Simulation summary

1. BN (boron nitride) [F-43m], O atom occupying a N lattice site (O_N), charge +1: hybrid DFT (HSE06) separation between the oxygen atom and each of its 4 nearest boron atoms 1.63 Å, stretching force constant between oxygen and each of its 4 nearest boron atoms -0.5 eV/Å²